compound, symmetry, theory, ΔEf [eV per atom]
orthorhombic (H3O)NO3 (hydronium nitrate), Pna21, r2SCAN+rVV10, -0.74
Sr6Ga5, Immm, r2SCAN, -0.36
rhombohedral Ba3Sr6Pt, R-3m, r2SCAN, -0.25
monoclinic SrY3Fe4O12, Pm, r2SCAN+U, -2.69
monoclinic C10H8Cl2O3, Cc, r2SCAN+rVV10, -0.30
monoclinic Na2CaPuCl8, P2/m, r2SCAN+U, -2.20
Rb5AuO2Se, P4/mmm, r2SCAN+rVV10, -1.18
Sr6Os2ON6, R-3, r2SCAN, -1.03
monoclinic TbTmS4, Cm, r2SCAN, -2.00
cubic SrLa3Ni, Pm-3m, r2SCAN, 0.01
tetragonal RuIr8, I4/mmm, r2SCAN, -0.03
orthorhombic Cs3CuCl4, Pmn21, r2SCAN+rVV10, -1.82
BaAgGa2Si, Imm2, r2SCAN, -0.36
tetragonal Pd3CuBe2, P4/mmm, r2SCAN, -0.47
monoclinic La6FeCu2, P21/c, r2SCAN, 0.05
RbTi2Br8, P-1, r2SCAN+U+rVV10, -1.37
orthorhombic CoPuO4, Cmmm, r2SCAN+U, -2.28
C16H13NO3, P21, r2SCAN+rVV10, -0.19
monoclinic Sc2I2Cl, C2/m, r2SCAN+rVV10, -1.47
Cs4SrNp3O12, Im-3m, r2SCAN, -2.84
orthorhombic CaAuSi, Pnma, r2SCAN, -0.70
monoclinic NaLiV2O6, C2/c, r2SCAN, -2.52
orthorhombic Cs2CuCl3F, Immm, r2SCAN+rVV10, -1.86
Cu3In3SiSe8, P-4, r2SCAN+rVV10, -0.53